Calculated properties

Task: estimate the r2SCAN result for MgRuB (Fddd).
Answer: calculated E_g 0.00 eV

Q: What does r2SCANh give for Mg₁₂HgZn₂₃O₃₆ (Cm, No. 8)?
A: The calculated E_g is 2.63 eV.

Task: estimate the HSE06 result for Cu2CdIn2Se5 (Cm).
Answer: calculated E_g 0.61 eV

In experiments on Zn2SiO4 (willemite, R-3), the band gap is 5.4 eV.
Task: estimate the HSE06 result for zinc orthosilicate phase II.
Answer: calculated E_g 4.69 eV

Task: estimate the r2SCAN+rVV10 result for K2Se2O7 (C2/c).
Answer: calculated E_g 4.02 eV

Task: estimate the r2SCAN result for CeScSi (I4/mmm, No. 139).
Answer: calculated E_g 0.00 eV

Q: What does r2SCAN give for CuPtPS₂ (Cmc2₁, No. 36)?
A: The calculated E_g is 0.13 eV.

Q: What does G0W0 with spin-orbit coupling give for MgBeSe₂ (I-42d, No. 122)?
A: The calculated E_g is 4.43 eV.

Q: What does HSE06 give for BiScO4 (C2/c)?
A: The calculated E_g is 2.54 eV.

Q: What does HSE06 give for Zn₂Ni(BC₄N₄)₃(CN)₄ (P3m1, No. 156)?
A: The calculated E_g is 2.91 eV.

Q: What does HSE06 give for Y₂W₂O₉ (P2₁/c, No. 14)?
A: The calculated E_g is 4.69 eV.

Q: What does r2SCAN give for Ti₃Zn₃N (Fd-3m, No. 227)?
A: The calculated E_g is 0.00 eV.